DFT results

According to r²SCAN + SOC, FeSi-type rhodium silicide (remark: The undoped crystal's own electrons and holes change the coefficient by 10 μV/K or more up to 10²¹ per cm³ at 300 K, up to 10²¹ at 600 K and up to 10²¹ at 900 K, and the second set's often at heavier doping and lower temperature too. Those values hang on the overlap, and on giving electrons and holes the same relaxation time. HSE06 gives these bands no gap) has a 300 K intrinsic carrier concentration of 4.8e+20 cm^-3, a 600 K intrinsic carrier concentration of 5.5e+20 cm^-3 and a 900 K intrinsic carrier concentration of 6.7e+20 cm^-3.

According to r²SCAN + SOC, Ag2SnTeSe2 (Cmc2_1, No. 36) (remark: The undoped crystal's own electrons and holes change the coefficient by 10 μV/K or more up to 10¹⁸ per cm³ at 300 K, up to 10¹⁹ at 600 K and up to 10²⁰ at 900 K, and the second set's often at heavier doping and lower temperature too. Those values, of which some even have their sign reversed, hang on the gap, and on giving electrons and holes the same relaxation time. r2SCAN usually makes a gap too narrow. HSE06 gives these bands a gap of 0.63 eV) has a 300 K intrinsic carrier concentration of 6.3e+16 cm^-3, a 600 K intrinsic carrier concentration of 1.3e+18 cm^-3 and a 900 K intrinsic carrier concentration of 5.6e+18 cm^-3.

According to HSE06 + SOC, CdGaON (Pca2_1, No. 29) has a 900 K intrinsic carrier concentration of 1.8e+15 cm^-3.

At the HSE06 + SOC level, lanthanum aluminum germanide (LaAlGe) (I4_1md, No. 109) shows a 300 K intrinsic carrier concentration of 7.1e+19 cm^-3, a 600 K intrinsic carrier concentration of 1.4e+20 cm^-3 and a 900 K intrinsic carrier concentration of 2.6e+20 cm^-3.

According to HSE06 + SOC, CuAuAl2Te4 (I-4, No. 82) has a 900 K intrinsic carrier concentration of 8.6e+14 cm^-3.

According to r²SCAN + SOC, CaMoN3 (C2/m, No. 12) (remark: The undoped crystal's own electrons and holes change the coefficient by 10 μV/K or more up to 10¹⁹ per cm³ at 900 K, and the second set's often at heavier doping and lower temperature too. Those values hang on the gap, and on giving electrons and holes the same relaxation time. r2SCAN usually makes a gap too narrow. HSE06 gives these bands a gap of 1.73 eV) has a 600 K intrinsic carrier concentration of 2.2e+16 cm^-3 and a 900 K intrinsic carrier concentration of 1.5e+18 cm^-3.

At the HSE06 + SOC level, ordered Sr0.5Ca1.5Sn (Pmc2_1, No. 26) shows a 300 K intrinsic carrier concentration of 1.5e+14 cm^-3, a 600 K intrinsic carrier concentration of 1.5e+17 cm^-3 and a 900 K intrinsic carrier concentration of 2.4e+18 cm^-3.

At the r²SCAN + SOC level, ordered CuGa0.5Al0.5SeS (C2, No. 5) shows a 900 K intrinsic carrier concentration of 1.4e+16 cm^-3.

At the HSE06 + SOC level, K5Te3 (I4/m) shows a 600 K intrinsic carrier concentration of 3.6e+17 cm^-3 and a 900 K intrinsic carrier concentration of 5.5e+18 cm^-3.

At the r²SCAN + SOC level, CaCu2F8 (I422) (remark: The undoped crystal's own electrons and holes change the coefficient by 10 μV/K or more up to 10¹⁸ per cm³ at 900 K, and the second set's often at heavier doping and lower temperature too. Those values hang on the gap, and on giving electrons and holes the same relaxation time. r2SCAN usually makes a gap too narrow. HSE06 gives these bands a gap of 3.84 eV; The holes are so heavy that they may hop rather than move in bands, which the calculation assumes) shows a 900 K intrinsic carrier concentration of 6.8e+16 cm^-3.

At the r²SCAN + SOC level, CuGa3As2Se2 (P-4m2, No. 115) (remark: The undoped crystal's own electrons and holes change the coefficient by 10 μV/K or more up to 10¹⁹ per cm³ at 600 K and up to 10²⁰ at 900 K, and the second set's often at heavier doping and lower temperature too. Those values, of which some even have their sign reversed, hang on the gap, and on giving electrons and holes the same relaxation time. r2SCAN usually makes a gap too narrow. HSE06 gives these bands a gap of 0.91 eV) shows a 300 K intrinsic carrier concentration of 1.4e+16 cm^-3, a 600 K intrinsic carrier concentration of 7.2e+17 cm^-3 and a 900 K intrinsic carrier concentration of 4e+18 cm^-3.

At the HSE06 + SOC level, ZnGaAsS (R3m) shows a 900 K intrinsic carrier concentration of 1.8e+14 cm^-3.

According to r²SCAN + SOC, K2Ba3Cu2Sb2S10 (C2/m, No. 12) (remark: The undoped crystal's own electrons and holes change the coefficient by 10 μV/K or more up to 10¹⁸ per cm³ at 900 K, and the second set's often at heavier doping and lower temperature too. Those values hang on the gap, and on giving electrons and holes the same relaxation time. r2SCAN usually makes a gap too narrow. HSE06 gives these bands a gap of 2.23 eV) has a 900 K intrinsic carrier concentration of 6.8e+16 cm^-3.

At the HSE06 + SOC level, AgCuCdSiTe4 (I-4, No. 82) shows a 600 K intrinsic carrier concentration of 1.3e+15 cm^-3 and a 900 K intrinsic carrier concentration of 7.4e+16 cm^-3.

According to DFT-HSE06, HoPtBi (F-43m, No. 216) has a 300 K intrinsic carrier concentration of 3.4e+18 cm^-3, a 600 K intrinsic carrier concentration of 1.2e+19 cm^-3 and a 900 K intrinsic carrier concentration of 2.5e+19 cm^-3.

At the HSE06 + SOC level, Ca4BiAsO (I4mm, No. 107) shows a 600 K intrinsic carrier concentration of 6.2e+13 cm^-3 and a 900 K intrinsic carrier concentration of 9.2e+15 cm^-3.

At the r²SCAN + SOC level, tin monosulfide (SnS) (P-1, No. 2) (remark: The undoped crystal's own electrons and holes change the coefficient by 10 μV/K or more up to 10¹⁸ per cm³ at 900 K, and the second set's often at heavier doping and lower temperature too. Those values hang on the gap, and on giving electrons and holes the same relaxation time. r2SCAN usually makes a gap too narrow. HSE06 gives these bands a gap of 0.99 eV) shows a 600 K intrinsic carrier concentration of 1.8e+16 cm^-3 and a 900 K intrinsic carrier concentration of 4.3e+17 cm^-3.

According to HSE06 + SOC, Cu2HgSiTeS3 (Cm, No. 8) has a 900 K intrinsic carrier concentration of 4.1e+16 cm^-3.

At the HSE06 + SOC level, ScSnSe3 (Cmc21) shows a 300 K intrinsic carrier concentration of 1.7e+21 cm^-3, a 600 K intrinsic carrier concentration of 1.7e+21 cm^-3 and a 900 K intrinsic carrier concentration of 1.7e+21 cm^-3.

At the HSE06 + SOC level, Zr3Ni3Sb4 (I-43d, No. 220) shows a 300 K intrinsic carrier concentration of 9.5e+14 cm^-3, a 600 K intrinsic carrier concentration of 6.1e+17 cm^-3 and a 900 K intrinsic carrier concentration of 7.1e+18 cm^-3.

According to HSE06 + SOC, ordered BaTe0.5Se2.5 (Cm, No. 8) has a 600 K intrinsic carrier concentration of 2.7e+15 cm^-3 and a 900 K intrinsic carrier concentration of 1.6e+17 cm^-3.

At the HSE06 + SOC level, Ag2SnTe2Se (Cmc2_1, No. 36) shows a 300 K intrinsic carrier concentration of 2.2e+15 cm^-3, a 600 K intrinsic carrier concentration of 3.2e+17 cm^-3 and a 900 K intrinsic carrier concentration of 2.6e+18 cm^-3.

At the r²SCAN + SOC level, rock-salt scandium bismuthide (remark: The undoped crystal's own electrons and holes change the coefficient by 10 μV/K or more up to 10²¹ per cm³ at 300 K, up to 10²¹ at 600 K and up to 10²¹ at 900 K, and the second set's often at heavier doping and lower temperature too. Those values, of which some even have their sign reversed, hang on the overlap, and on giving electrons and holes the same relaxation time. r2SCAN can close a real gap. HSE06 gives these bands no gap) shows a 300 K intrinsic carrier concentration of 8.7e+20 cm^-3, a 600 K intrinsic carrier concentration of 8.9e+20 cm^-3 and a 900 K intrinsic carrier concentration of 9.4e+20 cm^-3.

According to r²SCAN + SOC, ordered MgSiAs1.5P0.5 (C2, No. 5) has a 900 K intrinsic carrier concentration of 4.4e+15 cm^-3.